Computed values

WC run on Ga8Te3SeS4, sheet finished: ΔE_mix vs. isostructural 2D Ga₂SeS and 2D Ga₂TeS = 3.383 meV atom⁻¹
PET-OMAD-S (machine-learned potential) run on Ga8TeSe3S4, sheet finished: ΔE_mix vs. isostructural 2D Ga₂SeS and 2D Ga₂TeS = 2.924 meV atom⁻¹
PBE run on Ga₆TeSe₂S₃, 2D form (remark: doubtful: the cell and its end members may not have kept one structure) finished: ΔE_mix vs. isostructural 2D Ga₂SeS and 2D Ga₂TeS = -2.926 meV atom⁻¹